Calculated properties

Formula & Space group & Case & Method & Result \\
\hline
trigonal Ta₆CN₂ & P3̄1m & S incorporated on the N sublattice, 1 in 6 & DFT-r2SCAN & density of states within about 0.4 eV of the Fermi level 0.330 states/eV per atom \\
tetragonal MgAg₃ & I4/mmm & Li incorporated on the Mg sublattice, 1 in 8 & DFT-PBEsol & substitution energy 0.20 eV \\